Computed values

KBiTe2 (space group R-3m), (10-10) surface, 7.8 Å film | PBEsol+D3(BJ) | calculated band gap: 0.00 eV
TiNi2ZnAl4 (space group I4/mmm), Sc on the Ti site, 1-in-4 replacement | DFT (r2SCAN) | density of states within about 0.4 eV of the Fermi level: 0.417 states/eV per atom
Hf8CN5 (space group Cm) | HISS | density of states within about 0.4 eV of the Fermi level: 0.375 states/eV per atom
BiIn3Te6 (space group P21/m), nanosheet, 2-layer | rVV10 | density of states within about 0.2 eV of the Fermi level: 0.192 states/eV per atom
Nb4RhPt3 (1 1 0) surface (space group P4/mmm), d_slab = 5.9 Å | r2SCAN+SOC | density of states within about 0.2 eV of the Fermi level: 0.767 states/eV per atom
GdLa2O3, (10-10) film, about 9 Å thick (on the ordered crystal's own axes), with Lu for the outermost La | DFT (PBEsol) | density of states within about 0.2 eV of the Fermi level: 0.411 states/eV per atom | spin polarisation near the Fermi level: -21.49 % | largest spin moment on one atom: 6.732 μB
α-YAl3 | DFT-LDA | density of states within about 0.4 eV of the Fermi level: 0.336 states/eV per atom
MnCr2TeO8 (space group Cmmm), neutral Te-on-Cr antisite, 24-atom cell, from the pure elements | hybrid DFT (HSE06) (remark: not the ground state; doubtful: it includes the strain energy of another functional's geometry) | formation energy: 5.99 eV
La3PtCu (space group C2/m) | DFT (PBEsol) | volume: 26.7 Å³/atom
Ta5W5Mo2 (space group C2/m) | rev-vdW-DF2 | density of states within about 0.4 eV of the Fermi level: 0.579 states/eV per atom
Al2O3 (0 0 1) surface (space group P21/c), d_slab = 7.5 Å | hybrid DFT (HSE06) | ionization potential: 7.85 eV
HfB2 (space group P-3m1), Mg on the Hf site, 1-in-18 replacement | DFT (r2SCAN) | substitution energy: 2.77 eV